| Crystal | System | Theory | Remark | Initial-state O 1s binding-energy shift (relative to its element's mean in the defect-free film) [eV] | Initial-state O 1s binding-energy shift (relative to the same atom without the defect) [eV] |
|---|---|---|---|---|---|
| amorphous InGaZnO4 of low density (5.53 g/cm³) | O atom (bonded to 4 In; 3.56 Å from the defect) at interstitial H (charge -1; as a hydroxyl; nearest metals Zn at 2.4 Å, Ga at 2.4 Å, Ga at 2.5 Å, Ga at 2.6 Å and In at 2.7 Å) | r2SCAN | not checked against measurements; a learned potential made the glass; metals trap two of the electrons, and in HSE06 such forms are almost never as stable as charge +1; includes a lasting rearrangement of the glass; without the cell's charged background, about 0.2 eV higher per unit of positive charge; with the core hole its sign may differ | 0.19 | -0.03 |